Simulation summary

Q: What does PBE0-D3(BJ)/SMD//B3LYP-D4 give for the aqueous cleavage of the Si-O bond of SiH2(SiH3)-OH (a cluster model of silicon) by water (3 further explicit waters, in pure water, associative path) (remark: this method missed its lab check; in ωB97M-V/SMD it lies below a neighboring minimum, so is no barrier from that side)?
A: The ΔG(separated reactants → TS1) for Si-O formation with 2 H transfers at 25 °C is 81.7 kJ/mol and the Gibbs free energy of TS2 (Si–O bond cleavage with 2 H transfers) relative to the separated reactants at 25 °C is 83.3 kJ/mol.

Task: estimate the LC-ωPBE-D3(BJ)/SMD//B3LYP-D4 result for aqueous-phase Ge–O bond cleavage by H2O in the Ge(OH)3-OSiH3 model cluster for the oxide of SiGe (neat H₂O, associative path, 2 added explicit H₂O) (remark: this method missed its lab check; in ωB97M-V/SMD it lies below a neighboring minimum, so is no barrier from that side).
Answer: G_rel of the 1st TS (forming Ge–O bond, 25 °C, zero at separated reactants) 31.9 kJ/mol, Gibbs energy ΔG at 25 °C of transition state 2 (2 hydrogen transfers) referenced to infinitely separated reactants 61.1 kJ/mol and ΔG(TS4) vs. separated reactants (Ge–O cleavage, 25 °C) 50.3 kJ/mol

Task: estimate the LC-ωPBE-D3(BJ)/SMD//B3LYP-D4 result for the Si(OSiH3)(SiH3)2-H cluster (model of silicon's native oxide) with its Si-H bond oxidized by ClO⁻ in water (microsolvated by 3 additional H2O, c(etchant) = 1 mol/L, oxidation in multiple steps) (remark: this method missed its lab check; no saddle was found, so a constrained structure stands in for it; in ωB97M-V/SMD it lies below a neighboring minimum, so is no barrier from that side).
Answer: G_rel of the 1st TS (forming Si–O bond, 25 °C, zero at separated reactants) 28.3 kJ/mol

Q: What does ωB97M-V/C-PCM//B3LYP-D4 give for the reaction of the HF2⁻ anion with Ti(OH)3–OTi(OH)3 (model compound for TiO2) that cleaves the Ti–O linkage in water (3 additional explicit waters, etchant concentration 1 mol/L, via initial coordination of the entering group to the metal) (remark: this method missed its lab check; includes the metal's uptake of water; the metal may hold too few waters; forms with a further bridge, which can be much lower, were left out)?
A: The G_rel of the 1st TS (forming Ti–F bond, 25 °C, zero at separated reactants) is -6.1 kJ/mol, the free energy of the second transition state (formation of the Ti–F bond) relative to the isolated reactants at 25 °C is -17.0 kJ/mol and the Gibbs free energy of TS3 (Ti-O bond cleavage) relative to the separated reactants at 25 °C is -19.1 kJ/mol.

Q: What does r²SCAN-D4/SMD//B3LYP-D4 give for the aqueous cleavage of the Zr-O bond of Zr(OH)3-OSi(OH)3 (a cluster model of a silicate of Zr) by HF2⁻ (3 further explicit waters, etchant at 1 mol/L, a path on which the metal first binds the new group) (remark: this method missed its lab check; includes the metal's uptake of water; the metal may hold too few waters; forms with a further bridge, which can be much lower, were left out)?
A: The G_rel of the 1st TS (forming Zr–F bond, 25 °C, zero at separated reactants) is -31.0 kJ/mol.

Task: estimate the ωB97M-V/C-PCM//B3LYP-D4 result for the aqueous cleavage of the Si-N bond of Si(NH2)2(OH)-NH2 (a cluster model of silicon nitride) by H3PO4 with H3O⁺ (3 further explicit waters, etchant at 1 mol/L, its parts already together, associative path) (remark: this method missed its lab check; no saddle was found, so a constrained structure stands in for it).
Answer: G_rel of the 1st TS (forming Si–O bond, 25 °C, zero at separated reactants) -21.1 kJ/mol

Task: estimate the ωB97M-V/C-PCM//B3LYP-D4 result for SiF3–OSiH3 + H2O (aqueous Si–O cleavage, SiO2 cluster model) (neat H₂O, associative path, 2 added explicit H₂O) (remark: this method missed its lab check; no saddle was found, so a constrained structure stands in for it).
Answer: G_rel of the 1st TS (forming Si–O bond, 25 °C, zero at separated reactants) 24.2 kJ/mol

Task: estimate the r²SCAN-D4/SMD//B3LYP-D4 result for the reaction of the HF2⁻ anion with SiF3–OSi(OH)3 (model compound for SiO2) that cleaves the Si–O linkage in water (2 additional explicit water molecules, 1 M etchant, associative mechanism) (remark: this method missed its lab check; the vibrations don't confirm a saddle).
Answer: G_rel of the 1st TS (forming Si–F bond, 25 °C, zero at separated reactants) 1.7 kJ/mol

Task: estimate the ωB97M-V/SMD//B3LYP-D4 result for aqueous-phase rupture of the Si–O linkage by H2O in tin silicate modeled as the cluster Si(OH)3-OSn(OH)3 (neat H₂O, associative path, 3 added explicit H₂O) (remark: this method missed its lab check; in ωB97M-V/SMD it lies below a neighboring minimum, so is no barrier from that side; includes the metal's uptake of water; the metal may hold too few waters; forms with a further bridge, which can be much lower, were left out).
Answer: G_rel of the 1st TS (forming Si–O bond, 25 °C, zero at separated reactants) 16.8 kJ/mol

Q: What does LC-ωPBE-D3(BJ)/SMD//B3LYP-D4 give for the aqueous cleavage of the Ge-O bond of Ge(GeH3)2(OH)-OGeH3 (a cluster model of germanium's native oxide) by H2O2 (keeping its O-O bond) (3 additional explicit water molecules, 1 M etchant, associative mechanism) (remark: this method missed its lab check; in ωB97M-V/SMD it lies below a neighboring minimum, so is no barrier from that side)?
A: The ΔG(separated reactants → TS1) for Ge-O formation with 2 H transfers at 25 °C is 89.4 kJ/mol and the Gibbs free energy of the second transition state (H transfer) relative to the separated reactants at 25 °C is 90.8 kJ/mol.

Task: estimate the ωB97M-V/SMD//B3LYP-D4 result for the aqueous cleavage of the Ge-N bond of GeF3-NH2 (a cluster model of the oxidised surface of a nitride of Ge) by H3PO4 (3 further explicit waters, etchant at 1 mol/L, associative path) (remark: this method missed its lab check; in ωB97M-V/SMD it lies below a neighboring minimum, so is no barrier from that side).
Answer: ΔG‡(TS1) vs. separated reactants (Ge–O formation + H transfer, 25 °C) 28.9 kJ/mol

Q: What does r²SCAN-D4/SMD//B3LYP-D4 give for neutral Si–N hydrolysis of SiF3-NHSiH3 (Si3N4 cluster model) in water (neat H₂O, associative path, 6 added explicit H₂O) (remark: this method missed its lab check; in ωB97M-V/SMD it lies below a neighboring minimum, so is no barrier from that side; the vibrations don't confirm a saddle)?
A: The ΔG‡(TS1) vs. separated reactants (Si–O formation + H transfer, 25 °C) is 24.2 kJ/mol.

Task: estimate the PBE0-D3(BJ)/SMD//B3LYP-D4 result for the aqueous cleavage of the Ge-H bond of GeH3-H by NH2O⁻ (3 further explicit waters, etchant at 1 mol/L, direct path with no adduct) (remark: this method missed its lab check; no saddle was found, so a constrained structure stands in for it).
Answer: free energy of activation for step 1 (Ge-H bond rupture with Ge-O bond formation) relative to the separate reactants at 25 °C 123.4 kJ/mol

Q: What does PBE0-D3(BJ)/SMD//B3LYP-D4 give for silicon oxidation by aqueous H2SO5 in the cluster approximation (Si-Si bond of Si(SiH3)2F-SiH3) (nonconcerted oxidation, 3 additional explicit H₂O, 1 M preformed etchant complex) (remark: this method missed its lab check; the vibrations don't confirm a saddle)?
A: The ΔG‡(TS1) vs. separated reactants (Si–O formation + H transfer, 25 °C) is 91.0 kJ/mol.

Task: estimate the PBE0-D3(BJ)/SMD//B3LYP-D4 result for the aqueous-phase attack of the HF2⁻ ion that cleaves the Si–N bond of SiF3-NHSiH3 (a cluster representing silicon nitride) (6 additional explicit water molecules, 1 M etchant, associative mechanism) (remark: this method missed its lab check; in ωB97M-V/SMD it lies below a neighboring minimum, so is no barrier from that side; the vibrations don't confirm a saddle).
Answer: G_rel of the 1st TS (forming Si–O bond, 25 °C, zero at separated reactants) 32.7 kJ/mol

Task: estimate the PBE0-D3(BJ)/SMD//B3LYP-D4 result for the acid hydrolysis of the Si–Si bond in the silicon cluster model SiH2F-SiH3 by H3O⁺ in aqueous solution (3 additional explicit water molecules, 1 M etchant, associative mechanism) (remark: this method missed its lab check; no saddle was found, so a constrained structure stands in for it; probably too high, as the hydronium must stay beside the bond).
Answer: G_rel of the 1st TS (forming Si–O bond, 25 °C, zero at separated reactants) 54.5 kJ/mol

Task: estimate the ωB97M-V/SMD//B3LYP-D4 result for the aqueous cleavage of the In-O bond of In(OH)2(H2O)-OSn(OH)3 (a cluster model of an oxide of In, Ga, Zn or Sn, such as IGZO or ITO) by F⁻ (3 additional explicit waters, etchant concentration 1 mol/L, via initial coordination of the entering group to the metal) (remark: this method missed its lab check; includes the metal's uptake of water; the metal may hold too few waters; forms with a further bridge, which can be much lower, were left out).
Answer: G_rel of the 1st TS (forming In–F bond, 25 °C, zero at separated reactants) -63.0 kJ/mol and G(intermediate) − G(separated reactants) at 25 °C (bond intact, new non-aqua ligand on the metal) -105.5 kJ/mol

Q: What does ωB97M-V/SMD//B3LYP-D4 give for the reaction of the HF2⁻ anion with SiF3–NHSi(CH3)3 (model compound for SiCN) that cleaves the Si–N linkage in water (3 additional explicit water molecules, 1 M etchant, associative mechanism) (remark: this method missed its lab check; in ωB97M-V/SMD it lies below a neighboring minimum, so is no barrier from that side)?
A: The ΔG‡(TS1) vs. separated reactants (Si–F formation + H transfer, 25 °C) is 27.8 kJ/mol.

Task: estimate the ωB97M-V/SMD//B3LYP-D4 result for the aqueous SiH2(OH)-H + H2O reaction (Si-H cleavage) (neat H₂O, associative path, 3 added explicit H₂O) (remark: this method missed its lab check; in ωB97M-V/SMD it lies below a neighboring minimum, so is no barrier from that side).
Answer: ΔG(separated reactants → TS1) for Si-O formation with 2 H transfers at 25 °C 93.9 kJ/mol

Q: What does ωB97M-V/SMD//B3LYP-D4 give for H3PO4-induced splitting of Si(OH)2F-OSiH3 (SiO2 model cluster) at its Si–O bond with H3O⁺ as co-reactant under aqueous conditions (3 extra explicit H2O, [preassociated etchant] = 1 M, associative mechanism) (remark: this method missed its lab check)?
A: The G_rel of the 1st TS (forming Si–O bond, 25 °C, zero at separated reactants) is 47.6 kJ/mol, the Gibbs free energy at 25 °C of adduct intermediate Int1 referenced to the infinitely separated reactants is 31.4 kJ/mol, the free energy of intermediate 2 (an adduct) with respect to the isolated reactants at 25 °C is 73.3 kJ/mol and the Gibbs free energy of the product complex relative to the separated reactants at 25 °C is 38.5 kJ/mol.

Task: estimate the r²SCAN-D4/SMD//B3LYP-D4 result for the aqueous oxidation of the Si-H bond of SiH(NH2)2-H (a cluster model of hydrogen-rich nitride or polysilazane) by peracetic acid (microsolvated by 3 additional H2O, c(etchant) = 1 mol/L, oxidation in multiple steps) (remark: this method missed its lab check; no saddle was found, so a constrained structure stands in for it; in ωB97M-V/SMD it lies below a neighboring minimum, so is no barrier from that side).
Answer: G_rel of the 1st TS (forming Si–O bond, 25 °C, zero at separated reactants) 20.0 kJ/mol

Task: estimate the PBE0-D3(BJ)/SMD//B3LYP-D4 result for the aqueous oxidation of Si(OH)2F-CH3 (low-k organosilicate cluster model) at its Si-C bond by peracetic acid (PAA) (microsolvated by 3 additional H2O, c(etchant) = 1 mol/L, oxidation in multiple steps) (remark: this method missed its lab check; in ωB97M-V/SMD it lies below a neighboring minimum, so is no barrier from that side).
Answer: ΔG‡(TS1) vs. separated reactants (Si–O formation + H transfer, 25 °C) 62.1 kJ/mol

Q: What does ωB97M-V/SMD//B3LYP-D4 give for the aqueous cleavage of the Ge-Ge bond of GeH-Ge at a corner of a ten-atom cage cut from germanium and capped with H, as on a (111) face (a cluster model of germanium) by F⁻ (1 M etchant, +3 explicit H2O, direct reaction, no adduct formed) (remark: this method missed its lab check; no saddle was found, so a constrained structure stands in for it)?
A: The ΔG‡ of the first step (concerted Ge–F formation and Ge–Ge cleavage) measured from the separated reactants at 25 °C is 141.9 kJ/mol.

Q: What does LC-ωPBE-D3(BJ)/SMD//B3LYP-D4 give for aq. H2O2 oxidation of Si(OH)3-Ge(GeH3)3 (Si-Ge bond, SiGe cluster model) (microsolvated by 3 additional H2O, c(etchant) = 1 mol/L, oxidation in multiple steps) (remark: this method missed its lab check; in ωB97M-V/SMD it lies below a neighboring minimum, so is no barrier from that side)?
A: The ΔG‡(TS1) vs. separated reactants (Si–O formation + H transfer, 25 °C) is 68.3 kJ/mol.

Task: estimate the DLPNO-CCSD(T)/CBS//B3LYP-D4 plus ωB97M-V/SMD solvation result for the aqueous oxidation of the Si-Si bond of SiH2(NH2)-SiH3 (a cluster model of silicon-rich nitride) by H2O2 (microsolvated by 3 additional H2O, c(etchant) = 1 mol/L, oxidation in multiple steps) (remark: this method missed its lab check; no saddle was found, so a constrained structure stands in for it).
Answer: G_rel of the 1st TS (forming Si–O bond, 25 °C, zero at separated reactants) 67.2 kJ/mol

Task: estimate the ωB97M-V/SMD//B3LYP-D4 result for silicon oxidation by aqueous H2O2 in the cluster approximation (Si-Si bond of Si(OH)3-SiH(SiH3)2) (microsolvated by 3 additional H2O, c(etchant) = 1 mol/L, oxidation in multiple steps) (remark: this method missed its lab check; in ωB97M-V/SMD it lies below a neighboring minimum, so is no barrier from that side).
Answer: ΔG‡(TS1) vs. separated reactants (Si–O formation + H transfer, 25 °C) 73.1 kJ/mol

Q: What does r²SCAN-D4/SMD//B3LYP-D4 give for the aqueous cleavage of the In-Sb bond of In(OH)2(H2O)-SbH2 (a cluster model of InSb) by water (3 further explicit waters, in pure water, hydrolysis) (remark: this method missed its lab check; includes the metal's uptake of water; the metal may hold too few waters)?
A: The Gibbs energy of the first transition state relative to the separated reactants (2 In-O bonds form and In-Sb breaks, 25 °C) is 99.2 kJ/mol, the Gibbs energy of the intermediate with respect to the separated reactants at 25 °C, broken-bond species with no new non-water group on the metal is 85.0 kJ/mol, the Gibbs free energy of the second transition state (H transfer) relative to the separated reactants at 25 °C is 95.1 kJ/mol and the Gibbs free energy of the product complex relative to the separated reactants at 25 °C is 50.2 kJ/mol.

Task: estimate the r²SCAN-D4/SMD//B3LYP-D4 result for H3PO4-assisted hydrolysis of the Si–Ge bond in the SiGe cluster model Si(GeH3)3-GeH3 in aqueous solution (1 M etchant, +3 explicit H2O, direct reaction, no adduct formed) (remark: this method missed its lab check; no saddle was found, so a constrained structure stands in for it).
Answer: ΔG_TS1 vs. isolated reactants (Si-O forms, Si-Ge breaks, H transfer, 25 °C) 144.2 kJ/mol

Q: What does PBE0-D3(BJ)/SMD//B3LYP-D4 give for acid hydrolysis of the Si–O bond in the SiO2 cluster model Si(OH)3-OSi(OH)3 by aqueous H3O⁺ (6 additional explicit water molecules, 1 M etchant, associative mechanism) (remark: this method missed its lab check; in ωB97M-V/SMD it lies below a neighboring minimum, so is no barrier from that side; probably too high, as the hydronium must stay beside the bond)?
A: The G_rel of the 1st TS (forming Si–O bond, 25 °C, zero at separated reactants) is 58.1 kJ/mol.

Q: What does ωB97M-V/C-PCM//B3LYP-D4 give for the aqueous cleavage of the Si-Si bond of SiF3-Si(SiH3)(GeH3)2 (a cluster model of SiGe) by HF (3 further explicit waters, etchant at 1 mol/L, associative path) (remark: this method missed its lab check; in ωB97M-V/SMD it lies below a neighboring minimum, so is no barrier from that side)?
A: The ΔG‡(TS1) vs. separated reactants (Si–F formation + H transfer, 25 °C) is 39.7 kJ/mol.

Q: What does LC-ωPBE-D3(BJ)/SMD//B3LYP-D4 give for the reaction of HF2⁻ with Si(CH2SiH3)(OH)2-OSiH3 in water that breaks the Si-O bond (cluster model of a low-k film or silane monolayer) (3 additional explicit water molecules, 1 M etchant, associative mechanism) (remark: this method missed its lab check)?
A: The G_rel of the 1st TS (forming Si–F bond, 25 °C, zero at separated reactants) is 63.5 kJ/mol, the G(adduct intermediate) − G(separated reactants) at 25 °C is 48.3 kJ/mol and the ΔG_TS2 (Si-O breaking + H transfer, T = 25 °C, relative to the free reactants) is 64.2 kJ/mol.

Q: What does ωB97M-V/SMD//B3LYP-D4 give for germanium–germanium bond cleavage of GeH(OH)2–GeH3 by HF with H3O⁺ in water, modelling germanium (3 extra explicit H2O, [preassociated etchant] = 1 M, associative mechanism) (remark: this method missed its lab check; in ωB97M-V/SMD it lies below a neighboring minimum, so is no barrier from that side)?
A: The ΔG(separated reactants → TS1) for Ge-F formation with 2 H transfers at 25 °C is 65.8 kJ/mol.